First-principles data

Within r2SCAN+rVV10//rev-vdW-DF2, CN(ads) on Ir(111) (remark: the same calculation in rev-vdW-DF2 missed its lab check) is found to have a formation energy taking CH$_{4}$(g), NH$_{3}$(g) and H$_{2}$(g) as reference states of 2.53 eV. Within HISS, hydrogen interstitial near the interface between orthorhombic Hf$_{0.5}$Zr$_{0.5}$O$_{2}$(100) and amorphous SiO$_{2}$ (4.1 Å into the orthorhombic Hf0.5Zr0.5O2 from interface 2, bonded to 1 O at charge +1, bonded to 1 Hf + 2 Zr at charge -1, Fermi level at the VBM of orthorhombic Hf0.5Zr0.5O2, against H2 molecules) (remark: one site in one model; the H stays a proton, with its electrons on the stack's own atoms; not checked against measurements) is found to have a formation energy (q = 0) of 2.73 eV. interstitial O in amorphous Ga-Zn oxide (Ga:Zn = 2:1) (at a site where it rests at charge 0 as a peroxide ion, with O bonded to Ga at 1.85 Å, Ga at 1.97 Å, and O bonded to Zn at 2.03 Å, Ga at 2.13 Å, Fermi level at the conduction band minimum, against ½O2) was studied in HSE (remark: a learned potential made the glass; not checked against measurements, and a related check on crystals missed; a single hole may be bound too weakly; one site in one model), where its defect formation energy, q = -1 equals 0.51 eV. Within rev-vdW-DF2, P2 on the Si-terminated PtSi(011) surface (axes b < a < c) (remark: this method missed its lab check) is found to have a formation energy relative to PH$_{3}$(g) and H$_{2}$(g) of -1.06 eV. Within rev-vdW-DF2, c-CCCH$_{2}$CH$_{2}$CHCHCH$_{2}$CH/Rh(211) (remark: this method missed its lab check) is found to have a formation energy relative to CH$_{4}$(g) and H$_{2}$(g) of 6.27 eV. Within RPBE//rev-vdW-DF2, atomic H on I-precovered Mo(110) (6.2 I/nm²) (slab area 1.12 × 10⁻¹⁴ cm² per cell) (remark: the same calculation in rev-vdW-DF2 missed its lab check on clean surfaces) is found to have a formation energy relative to H$_{2}$(g) of -0.43 eV and a change in adsorbate binding energy from the clean surface (positive = weakened, negative = strengthened) of 0.15 eV. Within RPBE//rev-vdW-DF2, Sc(CH$_{3}$CH(CH$_{2}$)CH$_{3}$)Cl$_{2}$* on Al–Sc-terminated Al$_{3}$Sc(111) (remark: the same calculation in rev-vdW-DF2 missed its lab check) is found to have a formation energy referenced to solid Sc and gas-phase CH$_{4}$, HCl and H$_{2}$ of -1.00 eV. Within r2SCAN+rVV10//rev-vdW-DF2, CCHC adsorbed on Si/Ti-terminated C54-TiSi2(131) (axes a < b < c) (remark: the same calculation in rev-vdW-DF2 missed its lab check) is found to have a formation energy relative to CH$_{4}$(g) and H$_{2}$(g) of 4.00 eV. cyclo[CH(SiCl2)CHCHCHCH] adsorbed on Ni-terminated δ-Ni2Si(100) (axes b < a < c) was studied in RPBE//rev-vdW-DF2 (remark: the same calculation in rev-vdW-DF2 missed its lab check), where its formation energy referenced to gas-phase HCl, SiH$_{4}$, CH$_{4}$ and H$_{2}$ equals 3.93 eV. interstitial O$_{2}$ in a-Ga$_{2}$O$_{3}$ (at a void-edge site hosting molecular O$_{2}$ (S = 1) at q = 0, neither O coordinated to a metal, E$_{F}$ = E$_{C}$, O$_{2}$ gas reference) was studied in HSE (remark: a learned potential made the glass; not checked against measurements, and a related check on crystals missed; without dispersion; one site in one model), where its defect formation energy, q = 0 equals 0.14 eV, its defect formation energy, q = -1 equals -0.02 eV and its defect formation energy, q = -2 equals -0.82 eV. Within optB88-vdW//rev-vdW-DF2, Mo((CH3)3CN)2 adsorbed on Si-terminated hexagonal MoSi2(10-11) (remark: the same calculation in rev-vdW-DF2 missed its lab check) is found to have a formation energy referenced to solid Mo and gas-phase CH$_{4}$, NH$_{3}$ and H$_{2}$ of 4.17 eV. Within r2SCAN+rVV10//rev-vdW-DF2, CH$_{2}$C(N)NH on the Ni/Si-terminated (111) surface of NiSi (remark: the same calculation in rev-vdW-DF2 missed its lab check) is found to have a formation energy taking CH$_{4}$(g), NH$_{3}$(g) and H$_{2}$(g) as reference states of 1.58 eV.